DFT results

| Compound | System | Method | Remark | Gibbs energy of reaction Δ<sub>r</sub>G (25 °C, all partial pressures 1 bar) [eV] | Gibbs energy of reaction Δ<sub>r</sub>G (400 °C, all partial pressures 1 bar) [eV] | Gibbs energy of reaction Δ<sub>r</sub>G (900 °C, all partial pressures 1 bar) [eV] |
|---|---|---|---|---|---|---|
| a-SiCN:H with 39 at.% H (modeled as Si<sub>36</sub>N<sub>22</sub>C<sub>28</sub>H<sub>54</sub>) | reaction Si-C + HF → Si-F + H-C of one molecule with one Si-C bond, one typical site, d(Si–C) = 1.85 Å, ∠Si–C–X = 106°, 110° and 116° to this bond, attacked Si coordination 1 H + 1 N + 2 C, leaving C coordination 1 H + 3 Si | r²SCAN+rVV10 | this method missed its lab check on reaction energies; the glass is a bond-switching model | 0.67 | 1.24 | 1.98 |
| hydrogenated amorphous silicon nitride (a-SiN:H, 20 at.% H, Si<sub>44</sub>N<sub>62</sub>H<sub>26</sub> supercell) | reaction Si-N + H2S → Si-SH + H-N of one molecule with one Si-N bond, N bound to 3 Si is displaced from Si with 1 H and 3 N ligands, at a single representative 1.77 Å bond forming Si–N–Si angles of 106° and 126° | r²SCAN+rVV10 | this method missed its lab check on reaction energies; the glass is a bond-switching model; other bonds change too | 2.69 | 3.37 | 4.23 |